First-principles data

clean Ge(001)-2×1, strained by −3.0% in its plane, reaction PH3(g) → PH2* + H* (dissociative adsorption) at the two atoms of one dimer (bare Ge and bare Ge), 2.41 nm² cell | rev-vdW-DF2//r2SCAN+rVV10 (remark: r2SCAN+rVV10 missed its lab check on barriers) | activation energy from the adsorbed state 0.95 eV | E$_{TS}$ relative to separated reactants 0.12 eV | activation energy of the reverse reaction 1.28 eV
(101) surface of α-cristobalite SiO$_2$ with a single-silanol density of 4.9 nm⁻², etch step (*O)2SiF2 + H2O(g) + H2O(g) → (*O)SiF2(OH) + *OH + H2O(g) (H2O breaking the Si-O back bond, with a second H2O as the proton's relay; once the site has reacted with 1 HF), 1.63 nm² surface cell | RPBE//r2SCAN+rVV10 (remark: r2SCAN+rVV10 missed its lab check on barriers; a higher saddle may lie on the way; the saddle covers only a later part of the step; the saddle covers only part of the step) | activation energy from the adsorbed state 1.15 eV | TS energy relative to isolated reactants 0.56 eV | transition-state energy relative to the adsorbed products 0.56 eV | effective barrier (largest energy rise from an earlier to a later state along the pathway, including desorption) 1.15 eV
AlN(0001) with a mixed 3:1 NH$_2$:NH$_3$ termination, one group on every top Al atom, reaction N-H* + Mo(cht)(CO)3 → N-Mo(CO)3(cht·H)* (Mo(cht)(CO)3 = tricarbonyl(cycloheptatriene)molybdenum), 1.00 nm² supercell | r2SCAN+rVV10 (remark: this method missed its lab check on barriers; the polar slab has an unscreened field) | activation barrier from the adsorbed state 2.70 eV | E$_{TS}$ relative to the separated reactants 1.97 eV
H-covered 4H-SiC(000-1) with bilayer steps, reaction CH4(g) + H* → CH3* + H2(g) (exchange with a surface group; the two bonds swap partners) at a surface Si atom at a step's edge, 2.62 nm² cell | ωB97M-V//r2SCAN+rVV10 with a CCSD(T) cluster correction (remark: not checked against measurements) | activation energy from the adsorbed state 3.85 eV | E$_{TS}$ relative to separated reactants 3.67 eV | barrier for the back reaction of the adsorbed products 3.37 eV | overall reaction barrier, maximum energy rise from any state to a subsequent state, including product desorption 3.85 eV
otherwise H-passivated Si(001)-2×1 surface, reaction SiHCl3(g) → SiCl3* + H* (dissociative adsorption) at neighbouring atoms of two dimers in one row (bare Si and bare Si), 2.36 nm² surface cell | RPBE//r2SCAN+rVV10 (remark: r2SCAN+rVV10 missed its lab check on barriers) | activation energy from the adsorbed state 0.12 eV | E$_{TS}$ relative to separated reactants 0.31 eV | activation energy of the reverse reaction 2.17 eV | overall barrier height, largest energy difference between any state and a later, higher one 0.31 eV
H-terminated Si$_{0.5}$Ge$_{0.5}$(100)-(2×1) surface with one H per dimer atom, etch step (*Ge)2(*GeH)SiH + H2O(g) → (*Ge)2SiH(OH) + *GeH2 (H2O breaking the Si-Ge dimer bond), starting geometry around one Si atom: Si-H bond of 1.49 Å, Si-Ge bonds of 2.38, 2.39 and 2.44 Å, in a cell of 1.22 nm² | ωB97M-V//r2SCAN+rVV10 (remark: r2SCAN+rVV10 missed its lab check on barriers; one random arrangement of the alloy) | activation energy from the adsorbed state 1.25 eV | transition state energy with respect to the separated reactants 1.06 eV | activation energy of the reverse reaction 1.81 eV | maximum energy climb along the reaction path, from any state to a later one 1.25 eV
bare (111) face of copper, reaction C4H4N* + H2O → pyrrole + OH* at a full inhibitor layer of pyrrole (bound by pyrrole → C4H4N* + ½ H2; 4.0 per nm²), 1.48 nm² supercell | optB88-vdW//r2SCAN+rVV10 (remark: r2SCAN+rVV10 missed its lab check on layers' densities and losses; includes a rearrangement of the surface) | activation barrier from the adsorbed state 0.21 eV
bare (110) face of tungsten, reaction Al(iBu)3 → Al(iBu)2* + iBu* (Al(iBu)3 = triisobutylaluminium), 1.48 nm² supercell | optB88-vdW//r2SCAN+rVV10 (remark: r2SCAN+rVV10 missed its lab check on barriers) | activation barrier from the adsorbed state -0.02 eV | E$_{TS}$ relative to the separated reactants -2.56 eV
Ru(0001) with 6.0×10¹⁴ cm⁻² Cl adsorbed on the terrace, etch step *RuO2 + *Cl → RuO2Cl(g) (the Ru is an adatom, and takes Cl from the terrace), 1.01 nm² surface cell | r2SCAN+rVV10 (remark: not checked against measurements; no saddle was found; the open-shell product is less sure) | activation barrier relative to the initial state 4.19 eV | overall activation energy with desorption included, taken as the largest climb from any state to a later one 4.19 eV
amorphous TiO2 with 4.1 OH per nm², reaction O-H* + Hf(NMe2)4 → O-Hf(NMe2)3* + HNMe2 (Hf(NMe2)4 = tetrakis(dimethylamido)hafnium), 1.46 nm² cell | rev-vdW-DF2//r2SCAN+rVV10 (remark: r2SCAN+rVV10 missed its lab check on barriers; one patch of a glass that a learned potential made) | activation barrier from the adsorbed state 0.24 eV | E$_{TS}$ relative to the separated reactants -1.77 eV
bare TiN(100), reaction [C2H3O2]* + Mo(C6H6)2 → [C2H3O2]Mo(C6H6)* + C6H6 at a full inhibitor layer of acetic acid (bound by AcOH → C2H3O2* + ½ H2; 5.6 per nm²), 1.78 nm² cell | r2SCAN+rVV10 (remark: not checked against measurements; from a constrained structure, not a true saddle) | activation barrier from the adsorbed state 3.72 eV
a-Al$_2$O$_3$ with an OH site density of 7.2 sites/nm², reaction [C4H12NSi]* + Mo(PhEt)2 → [C4H12NSi]Mo(PhEt)* + PhEt (Mo(PhEt)2 = bis(ethylbenzene)molybdenum) at a full inhibitor layer of bis(dimethylamino)dimethylsilane (bound by SiMe2(NMe2)2 + H* → SiC4H12N* + C2H7N; 1.8 per nm²), less one molecule per cell,, 1.11 nm² supercell | HSE06-D3(BJ)//r2SCAN+rVV10 (remark: not checked against measurements; crowded by its periodic images; from a constrained structure, not a true saddle; one patch of a glass that a learned potential made; the slab has a lower form) | activation barrier from the adsorbed state 3.34 eV
OH/NH-covered β-Si$_3$N$_4$(0001), with 6.0 OH nm⁻² and 6.0 NH nm⁻², reaction O-H* + Mo(MeCp)(CO)2(NO) → O-Mo(CO)2(NO)* + MeCpH (Mo(MeCp)(CO)2(NO) = dicarbonyl(methylcyclopentadienyl)(nitrosyl)molybdenum), 1.50 nm² supercell | rev-vdW-DF2//r2SCAN+rVV10 (remark: r2SCAN+rVV10 missed its lab check on barriers; a higher saddle may lie on the way; an unconfirmed saddle; the slab has a lower form) | activation barrier from the adsorbed state 1.57 eV | E$_{TS}$ relative to the separated reactants 0.92 eV
a-HfO$_2$ with an OH site density of 6.7 sites/nm², reaction HexSH → C6H13S* + H* (by S-H scission; HexSH = hexanethiol), 1.19 nm² supercell | HSE06-D3(BJ)//r2SCAN+rVV10 (remark: r2SCAN+rVV10 missed its lab check on barriers; one patch of a glass that a learned potential made; other bonds change too) | activation barrier from the adsorbed state 0.41 eV | E$_{TS}$ relative to the separated reactants -1.04 eV
hydroxylated bixbyite In$_2$O$_3$(111) with 3.4 bridging OH/nm², reaction O-H* + InCp → O-In* + CpH (first ligand exchange), 1.78 nm² surface cell | RPBE//r2SCAN+rVV10 (remark: r2SCAN+rVV10 missed its lab check on barriers; a higher saddle may lie on the way; a lower path may exist) | activation energy from the adsorbed state 1.37 eV | E$_{TS}$ relative to separated reactants 0.81 eV | barrier for the back reaction of the adsorbed products 0.69 eV
a-Ta$_2$O$_5$ with an OH site density of 4.7 sites/nm², reaction C4H12NSi* + H2 → C4H13NSi + H* at a full inhibitor layer of bis(dimethylamino)dimethylsilane (bound by SiMe2(NMe2)2 + H* → SiC4H12N* + C2H7N; 3.1 per nm²), 1.27 nm² supercell | rev-vdW-DF2//r2SCAN+rVV10 (remark: r2SCAN+rVV10 missed its lab check on layers' densities and losses; from a constrained structure, not a true saddle; one patch of a glass that a learned potential made; the slab has a lower form) | activation barrier from the adsorbed state 2.46 eV | E$_{TS}$ relative to the separated reactants 2.42 eV
amorphous Si$_2$N$_2$O surface model with NH$_2$, OH and NH groups at respective areal densities of 1.7, 3.4 and 3.4 nm⁻², reaction N-H* + PH2(tBu) → N-PH2* + isobutane (PH2(tBu) = (tert-butyl)phosphine), 1.18 nm² supercell | HSE06-D3(BJ)//r2SCAN+rVV10 (remark: r2SCAN+rVV10 missed its lab check on barriers; its edge-sharing tetrahedra may be unusually reactive; one patch of a glass that a learned potential made; the slab has a lower form) | activation barrier from the adsorbed state 3.19 eV | E$_{TS}$ relative to the separated reactants 2.55 eV
delta-ZnCl$_2$ (100), ligand transfer Cl* + H(Me2amd) → Me2amd* + HCl (Me2amd = N,N'-dimethylacetamidinate), which hands Me2amd to a top Zn atom (originally bonded to 4 Cl), 1.82 nm² surface cell | RPBE//r2SCAN+rVV10 (remark: r2SCAN+rVV10 missed its lab check on barriers; a lower path may exist; no saddle was found; other bonds change too; the product has a lower form) | activation energy from the adsorbed state 1.55 eV
Ge(001) 2×1 surface without co-adsorbates, reaction Cl* + H* → HCl(g) (recombinative desorption) at the two atoms of one dimer (Ge-Cl and Sn-H), 2.56 nm² surface cell | RPBE//r2SCAN+rVV10 (remark: r2SCAN+rVV10 missed its lab check on barriers) | reaction barrier 1.28 eV | barrier for the back reaction of the adsorbed products 0.33 eV | overall reaction barrier, maximum energy rise from any state to a subsequent state, including product desorption 1.28 eV
amorphous WO3 with 4.1 OH per nm² (a model of tungsten's native oxide), reaction Hf(OtBu)4 → Hf(OtBu)3* + OtBu* (Hf(OtBu)4 = tetrakis(tert-butoxo)hafnium), 1.46 nm² cell | HSE06-D3(BJ)//r2SCAN+rVV10 (remark: r2SCAN+rVV10 missed its lab check on barriers; a higher saddle may lie on the way; one patch of a glass that a learned potential made) | activation barrier from the adsorbed state 0.01 eV | E$_{TS}$ relative to the separated reactants -1.38 eV
Cu$_2$O(100) surface bearing 5.6 bridging OH groups per nm², representing the native oxide of copper, reaction Ru(C6H6)(chd) → Ru(C6H6)* + chd (Ru(C6H6)(chd) = (benzene)(1,3-cyclohexadiene)ruthenium), 1.43 nm² supercell | HSE06-D3(BJ)//r2SCAN+rVV10 (remark: r2SCAN+rVV10 missed its lab check on barriers; a lower path may exist; from a constrained structure, not a true saddle) | activation barrier from the adsorbed state 2.79 eV | E$_{TS}$ relative to the separated reactants 1.72 eV
bare (110) face of molybdenum, reaction [C4H9S]* + Mo(PhEt)2 → [C4H9S]Mo(PhEt)* + PhEt (Mo(PhEt)2 = bis(ethylbenzene)molybdenum) at a full inhibitor layer of butanethiol (bound by BuSH → C4H9S* + ½ H2; 5.9 per nm²), less one molecule per cell,, 1.54 nm² supercell | rev-vdW-DF2//r2SCAN+rVV10 (remark: not checked against measurements; from a constrained structure, not a true saddle; its electronic state is in doubt) | activation barrier from the adsorbed state 5.71 eV